We ran DFT-r2SCAN on an O atom (neighbours Ga at 1.80 Å (which has 4 O), Ga at 1.92 Å (5 O), In at 2.05 Å (6 O); 3.41 Å from the defect) at an O vacancy (charge +2; the missing O was bonded to 2 Ga and 1 Zn; nearest metals Ga at 2.3 Å, Zn at 2.6 Å, Ga at 3.0 Å, Ga at 3.4 Å and Zn at 3.4 Å) in amorphous InGaZnO4 (remark: not checked against measurements; a learned potential made the glass; without the cell's charged background, about 0.2 eV higher per unit of positive charge; with the core hole its sign may differ) and found that its initial-state O 1s core-level binding energy shift relative to the O average in the defect-free film is -0.62 eV and its ΔEB(O 1s, initial state) with respect to the same site in the defect-free cell is -0.49 eV.
When a substrate-free ZrO2 film 8 cation layers thick, cut parallel to the (001) plane of the monoclinic P21/c crystal (2 H2O adsorbed on each surface per 27 Å² cell) is calculated with r²SCAN on r²SCAN+rVV10 geometries (remark: not checked against measurements; sensitive to the arrangement of H), the absolute value of the vacuum-level discontinuity across the film is 0.01 eV.
We ran r²SCAN with a full core hole on an O atom (of a hydroxyl; neighbours Ga at 1.87 Å (which has 4 O), Ga at 1.95 Å (5 O); H at 1.002 Å; 1.0 Å from the defect) at interstitial H (charge +1; as a hydroxyl; nearest metals Ga at 2.4 Å, Ga at 2.4 Å, Ga at 2.7 Å, Ga at 2.7 Å and Ga at 2.7 Å) in amorphous Ga2O3 (1 eV broadening, energy scale calibrated to ZnO's measured peak) (remark: such values missed their lab check; a learned potential made the glass) and found that its O K-edge onset energy (σ = 0.25 Mb) is 534.01 eV, its O K-edge XAS centroid (528–548 eV) is 539.83 eV, its energy position of peak 1 of 2 in the O K-edge X-ray absorption near-edge structure is 537.7 eV and its O K-edge absorption peak energy (2nd of 2 peaks) is 540.0 eV.
When the gas-phase dissociation Mo(NMe2) → Mo + NMe2 is calculated with r²SCAN-D4//ωB97X-D3(BJ) (remark: not checked against measurements), the bond dissociation energy at 0 K is 2.06 eV.
When an O atom (bonded to 1 Ga and 2 Zn; 4.00 Å from the defect) at an O vacancy (charge +2; the missing O was bonded to 3 In; nearest metals In at 2.2 Å, In at 2.9 Å, In at 3.0 Å, Zn at 3.1 Å and Ga at 3.6 Å) in amorphous mixed oxide of indium, gallium and zinc in the atomic proportions 2:1:2 is calculated with DFT-r2SCAN (remark: such values missed their lab check; a learned potential made the glass), the ¹⁷O C_Q is 4.89 MHz and the EFG asymmetry parameter η is 0.26.
When a Zn atom (bonded to 2 C, and to O of the surface) of intact adsorbed ZnMe2 on hydroxyl-covered (0001) face of alpha-Al2O3 bearing 15.3 bridged OH groups per square nanometre (0.73 nm⁻² coverage) is calculated with r²SCAN ΔSCF on r²SCAN+rVV10 geometries (remark: not checked against measurements), the core-level Zn 2p3/2 binding-energy shift (relative to Zn bonded to 2 C in gaseous ZnMe2) is -2.46 eV, the initial-state part of the Zn 2p3/2 shift (relative to Zn bonded to 2 C in gaseous ZnMe2) is -1.48 eV and the final-state (screening) part of the Zn 2p3/2 shift (relative to Zn bonded to 2 C in gaseous ZnMe2) is -0.98 eV.
We ran RPBE//rev-vdW-DF2 on zinc tetraphosphide (P41212) (remark: not checked against measurements) and found that its E_f (from solid Zn and black phosphorus) is -0.12 eV per atom.
When diffusion of Al-site Pt via Al vacancies in aluminium (path: the lowest for long-range travel) is calculated with DFT-PBEsol (remark: this method missed its lab check), the ΔVm (> 0 if the migration barrier rises under compression) is 8.6 Å³, the biaxial strain sensitivity of the activation energy for migration, (111) plane, tension positive, signed minimum over orientations is -60 meV/%, the strain derivative of the migration barrier for biaxial strain in the (111) plane (tensile positive), maximum over orientations is -38 meV/%, the minimum strain derivative of the migration barrier over orientations, uniaxial stress along [100] (tensile strain positive) is -34 meV/% and the upper limit over orientations of the slope of hopping barrier versus tensile strain, uniaxial loading along [100] is -3 meV/%.
When Re(0001) with adsorbed TiCl4 and no other surface species or termination layer (non-dissociative adsorption, θ = 0.95 nm⁻²) is calculated with vdW-DF2 (remark: the same calculation in r2SCAN+rVV10 missed its lab check), the ΔE_ads (negative means binding) is -1.38 eV.
When the reaction O-H* + SiMe3(NEt2) → O-SiMe2(NEt2)* + CH4 (first ligand exchange) on non-crystalline SiO2 with 4.1 surface OH per nm² (surface supercell of 1.45 nm²) is calculated with HSE06-D3(BJ)//r²SCAN+rVV10 (remark: not checked against measurements; one patch of a glass that a learned potential made), the binding energy before reaction (negative if bound) is -1.12 eV, the reaction energy from separated reactants to separated products is -1.76 eV, the reaction energy at the most stable site found, from separated reactants to separated products is -2.13 eV, the E(adsorbed products) − E(separated reactants), before desorption is -1.96 eV and the desorption energy E_des (gaseous product) is 0.20 eV.
We ran rev-vdW-DF2//r²SCAN+rVV10 on the reaction [C6H5O]* + MoO2Cl2 → Cl* + [C6H5O]MoO2Cl* at a full inhibitor layer of phenol (bound by phenol → C6H5O* + ½ H2; 2.6 per nm²) on bare Mo(110) (1.54 nm² cell) (remark: not checked against measurements) and found that its reaction energy with the products still adsorbed, referenced to the separated reactants is 0.09 eV.
When the product complex of the gas-phase ligand exchange SiH(N(CH3)2)3 + Al(CH3)3 → Si(CH3)(N(CH3)2)3 + AlH(CH3)2 (spin singlet) is calculated with ωB97X-D3(BJ), the ΔS(298 K, 1 bar) relative to separated reactants is -217.4 J/(mol K), the r(N–Al) for the extra bond linking the two reactants is 2.08 Å, the Mayer bond order (MBO) of the additional N–Al bond linking the reactants is 0.45 and the Hirshfeld charge of the first reactant fragment is 0.19 e.
When the oxidative reaction of CH3C(O)OOH with the Si–Si linkage of the silicon model cluster Si(SiH3)(OH)2–SiH3 in aqueous medium (3 additional explicit waters, etchant concentration 1 mol L⁻¹, via a stepwise oxidation mechanism, not the lowest route located) is calculated with ωB97M-V/C-PCM//B3LYP-D4 (remark: this method missed its lab check; rough, as a constrained structure stands in for a saddle), the ΔG‡(25 °C, largest rise from reactants or any earlier minimum) is 93.1 kJ mol⁻¹.
When an Al atom (bonded to 7 Ti at 2.64 to 2.84 Å, 1 Al at 2.83 Å and 1 Hf at 3.12 Å; bonded to the added Al; in the electrode's outer plane) at Al on Ti's site (in the electrode's outer plane) in a stack of metal-insulator-metal stack (amorphous HfO2, Ti3AlC(001) electrodes) is calculated with PBEsol ΔSCF on r²SCAN geometries (remark: atoms' shifts narrowly missed their lab check; one small model of the interface; the stack's own moments are left out), the Al 2p CEBE (zero at EF, scale calibrated to one measured line) is 72.04 eV.
We ran B2GP-PLYP-D3(BJ)//ωB97X-D3(BJ) on the gas-phase dissociative ionization e⁻ + GaCl2(NHtBu) → GaCl(NHtBu) + Cl⁺ + 2 e⁻ (remark: not checked against measurements) and found that its thermodynamic energy threshold E_thr at 0 K is 17.20 eV.
When near-interface Si_In plus H in an a-HfO2/a-In3GaZn2O8 stack (distance from interface 1 into the amorphous In3GaZn2O8: 3.3 Å) is calculated with DFT-r2SCAN (remark: one site in one model; shallow levels aren't counted), the stable defect charge from VBM to CBM of amorphous In3GaZn2O8 is 2 e.
We ran DFT-r2SCAN on am-Ti60Ni40 (spin-restricted) (remark: not checked against measurements; a learned potential made the glass; rough, from one cell) and found that its bulk modulus is 150 GPa.
We ran scalar-relativistic r²SCAN on an isolated pair of neutral Rb and I atoms (lowest electronic state found, classical scattering by the repulsive part of the potential, I striking Rb at rest, by laboratory energy) (remark: not checked against measurements) and found that its −(1/N)(dE/dx)_n at E = 248 eV is 704 eV Å², its −(1/N)(dE/dx)_n at E = 745 eV is 1260 eV Å², its −(1/N)(dE/dx)_n at E = 2485 eV is 2240 eV Å² and its −(1/N)(dE/dx)_n at E = 7454 eV is 3520 eV Å².
When rutile TiO2–GeO2 with (001) superlattice ordering (layers alternately 2 and 2 cation planes thick, unstressed P-421m cell, parent rutile coordinate system with a ≤ b) is calculated with PBEsol on r²SCAN+rVV10 geometries (remark: this method missed its lab check), the high-frequency dielectric constant along a is 5.93, the ε^∞_bb is 5.93 and the ε∞ (E ∥ c) is 6.66.
When gaseous Rh(NH2)2 (name: diamidorhodium) is calculated with ωB97M-V//ωB97X-D3(BJ) (remark: spin-contaminated), the Rh 4d component of the MO emptied upon vertical ionization is 59 %, the Rh 5s component of the MO emptied upon vertical ionization is 27 %, the N 2p component of the MO emptied upon vertical ionization is 11 % and the rms radius of the hole orbital for vertical ionization is 1.4 Å.
We ran B2GP-PLYP-D3(BJ)//ωB97X-D3(BJ) on the gas-phase dissociative electron attachment e⁻ + NbCl4(NHMe) → NbCl3(NHMe)⁻ + Cl (remark: not checked against measurements) and found that its thermodynamic energy threshold E_thr at 0 K is 1.58 eV.
We ran ωB97X-D3(BJ) on the gas-phase ligand exchange MoH2Cp2 + Al(C2H5)3 → MoH(C2H5)Cp2 + AlH(C2H5)2 and found that its reacting Mo-H bond length in reactant 1 is 1.67 Å, its Mayer bond order of the reacting Mo-H bond in the first reactant is 0.84, its Hirshfeld partial charge on the Mo atom of the first reactant is 0.35 e, its d(Al–C) of the reacting bond in the second reactant is 1.96 Å, its Mayer bond order in reactant 2 of the Al–C bond involved in the reaction is 1.03 and its Hirshfeld charge on Al in the second reactant is 0.57 e.
When the aqueous conversion of [TiO(C2H3O2)(H2O)4]⁺ (distorted pentagonal bipyramidal, singlet, ligand bound by 2 carboxyl O) to [TiO(C2H4O2)(OH)(H2O)3]⁺ (octahedral, singlet, ligand bound by 1 carboxyl O, protonated at carboxyl O) (balanced by liquid water; ligand, in any protonation state: acetate) is calculated with r²SCAN-D4/SMD//B3LYP-D4 with no outer waters (remark: not checked against measurements), the standard Gibbs energy change (ΔG°, 25 °C) is 4.4 kJ mol⁻¹.
We ran RPBE ΔSCF on r²SCAN+rVV10 geometries on an N atom (bonded to 3 C; one of 2 alike) of intact adsorbed 1,3-dimethylimidazol-2-ylidene on H-covered Ru(0001) (θ = 1 ML, fcc sites) (0.99 nm⁻² coverage) (remark: not checked against measurements; at best metastable, as a reacted form is lower; the hole is probably overscreened in this small cell) and found that its core-level N 1s binding-energy shift (relative to N bonded to 3 C in gaseous IMe, after adding the adsorbate-free surface's work function) is -0.20 eV.
When a Br atom (bonded to 3 Rh of the surface; one of 2 alike) of reacted Br2 (split into 2 × Br (on Rh)) on bare Rh(111) (coverage 1.01 per nm²) is calculated with RPBE ΔSCF on r²SCAN+rVV10 geometries (remark: not checked against measurements; other products may be lower), the shift in the bromine 3d5/2 binding energy with respect to bromine bonded to bromine in gaseous Br2, once the adsorbate-free surface's work function is added is -3.28 eV.
We ran DFT-r2SCAN on off-center Cl on the Al site in ScAl (Pm-3m) and found that its relaxation volume V_rel calculated with a supercell of 216 lattice sites is 12.5 Å³, its shortest defect–Al distance is 2.43 Å, its distance of the Cl defect atom from the centre of its site is 1.22 Å and its Bader charge on the Cl point-defect atom is -1.16 e.
We ran DFT-r2SCAN on C-site Se in 4H-carborundum (hexagonal C site, spin moment 0 μB in charge state +2 and 1 μB in charge state +1) (remark: from an extrapolated curve; such barriers missed their lab check, and real ones can be far lower) and found that its classical activation energy for electron capture at charge +2, from the CC diagram is 0.02 eV, its Marcus-theory energy barrier to electron capture, initial charge +2 is 0.00 eV and its Marcus barrier for hole capture in charge state +1 is 1.08 eV.
When Fe_ad on free-standing ML 2H-WSe2 is calculated with rev-vdW-DF2 (remark: such values missed their lab check), the charge-state transition level (+/0) referenced to the VBM is 0.36 eV, the charge-state transition level (+/0) under the CBM is 1.24 eV, the position of the +1/0 defect transition level relative to E_vac is -4.95 eV, the charge-state transition level (0/−) referenced to the VBM is 1.80 eV, the charge-state transition level (0/−) under the CBM is -0.20 eV and the position of the 0/-1 defect transition level relative to E_vac is -3.51 eV.
We ran PBE0-D3(BJ)//ωB97X-D3(BJ) on gaseous SiI(OMe)3 (name: iodotrimethoxysilane) (remark: not checked against measurements) and found that its vertical IP is 9.37 eV and its adiabatic IP is 8.90 eV.
When interstitial O in a stack of amorphous Al2O3 sandwiched between TiN(001) electrodes (2.0 Å from the outermost atomic plane of the electrode at interface 2, 8.6×10¹³ cm⁻²) is calculated with DFT-HSE06 (remark: one site in one model; includes a wider rearrangement of the stack; not checked against measurements), the E_form (EF = electrode Fermi level, μ referenced to molecular O2) is -4.25 eV.
When crystalline InGaZnO4 (R3m) at a substitutional Ge doping level of 1.4×10²¹/cm³ (Ga-site fraction 11.1%) (ordered uncharged dopants in a crystal with separate gallium and zinc layers, r2SCAN-optimized lattice of the undoped material, spin-orbit effects ignored) is calculated with HSE06 on r²SCAN geometries (remark: this method missed its lab check), the Fermi level position above the VBM is 4.156 eV, the shift of the absorption edge to higher energy is 1.174 eV, the optical effective mass of electrons m*_opt is 0.441 m_e and the unscreened plasma energy ħω_p is 2.07 eV.
When cyclo[CH2CH2CHCHCH]* on Cu(111) is calculated with rev-vdW-DF2 (remark: this method missed its lab check), the formation energy w.r.t. CH4(g) + H2(g) is 5.08 eV.